Simulation summary

compound; space group; theory; bulk modulus [GPa]
Ni5Ge3; C2/c; r²SCAN; 178
YTa3N6; Pnma; DFT-LDA; 223
GaHf3N2; P63/mmc; r²SCAN; 197
x-Ca2SiO4; P21/c; r²SCAN; 78
GdNi7O12; Im-3; r²SCAN+U; 204
Ta4Ni9Cu3; Pmm2; r²SCAN; 230
D1a MoNi4; -; r²SCAN; 249
Dy2Co2Ga; Immm; r²SCAN; 90
Tb2RhAl4Si2; I4/mmm; r²SCAN; 102
YCu3Ni4O12; Im-3; r²SCAN; 227
YbAu3; Pmmn; GGA-PBEsol; 110
Hf2ZrO; Cc; r²SCAN; 152
TaPt6Zn; P4/mmm; r²SCAN; 254
LaAlTeO6; P312; r²SCAN; 150
Sr2PaO4; Pbam; r²SCAN+rVV10; 106
MgPt3; Pm-3m; GGA-PBEsol; 212